First-principles data

At the PET-OMAD-S (machine-learned potential) level, Al3N2As (No. 36) ((001) biaxial strain, ε = +1.5%) shows a strain energy E_s of 5.577 meV/atom and an average of the two in-plane principal stresses (tension taken as positive) of 4.334 GPa. At the PET-OMAD-S+D3(BJ) (machine-learned potential) level, 87R-SiC (No. 160) ((0001) biaxial strain, ε = +2.4%) shows a strain energy E_s of 20.48 meV/atom and an average of the two in-plane principal stresses (tension taken as positive) of 12.81 GPa. At the r2SCAN level, HfGeSi2O8 (No. 143) ((0001) biaxial strain, ε = +0.8%) shows a strain energy E_s of 0.032 meV/atom and an average of the two in-plane principal stresses (tension taken as positive) of 0.328 GPa. According to PET-OMat-S (machine-learned potential), MnFeRhGe (No. 216) ((111) biaxial strain, ε = -1.6%) has a strain energy E_s of 7.261 meV/atom and an average of the two in-plane principal stresses (tension taken as positive) of -5.886 GPa.